Computed values

Ru (space group P63/mmc) was studied in r²SCAN, where its average volume per atom equals 13.6 Å3/atom. Within LDA+U, rhombohedral Bi₂FeAlO₆ (space group R-3) (+2% biaxial strain in the (0001) plane) is found to have a mh* (harmonic average over directions) of 1.118 m_e, a largest single-site spin moment (m_max) of 4.204 Bohr magnetons, a strain-induced change in total energy of 10.17 meV per atom and a mean biaxial stress (tension positive) of 7.038 GPa. Within GGA-PBE, orthorhombic K₂CuSb (space group Cmcm) is found to have a mh* (harmonic average over directions) of 1.305 m_e. zinc blende silicon carbide was studied in GW (G0W0 from PBE), where its calculated direct band gap equals 5.597 eV. Measurements on SiC (F-43m) find a smallest direct gap of 6.0 eV (cubic, 300 K). Within HSE06, a sheet of ZrSeTe (remark: doubtful) is found to have an EA of 5.01 eV. rhombohedral PbPtF₆ (space group R-3m) was studied in GGA-PBE, where its formation enthalpy equals -1.78 eV/atom. Ni3Ag3Sn2 (space group Pmm2) (+1.6% uniaxial strain along [001], other dimensions held) was studied in LDA, where its density of states N(E) averaged over approximately EF ± 0.2 eV equals 0.628 states/eV per atom. Within PBEsol+D3, orthorhombic Cd₄STe₃ (space group Pmm2) (on the lattice of Hg4STe3) is found to have a calculated VBM–CBM gap of 0.57 eV. Within r²SCAN, HfMoO4 (space group P21) is found to have a formation enthalpy of -2.85 eV/atom. rhombohedral Zr₄S₄SeTe₃ (space group R3m) was studied in PET-MAD-S 1.6 (machine-learned potential), where its softest optical mode frequency at q = 0 (negative if unstable) equals 58.41 cm⁻¹. Within GGA-PBE, monoclinic Mn₂PBr (space group Cm) (+2% uniaxial strain along [100]) is found to have a density of states N(E) averaged over approximately EF ± 0.4 eV of 0.383 states/eV per atom, a largest single-site spin moment (m_max) of 3.643 Bohr magnetons, a strain-induced change in total energy of 1.057 meV per atom and a uniaxial stress (tension positive) of 1.049 GPa. Within GGA-PBE, Ba2LaIrO6 (space group R-3) (+1.2% biaxial strain in the (0001) plane) is found to have a length of lattice vector a of 6.208 Å, a c lattice constant of 14.62 Å, a ρ_calc of 7.165 g/cm3, an average nearest-neighbor distance of 2.204 Å, a shortest center-to-vertex distance in the O coordination polyhedron of 1.994 Å and a distance from oxygen to the furthest atom in its first coordination sphere of 1.994 Å.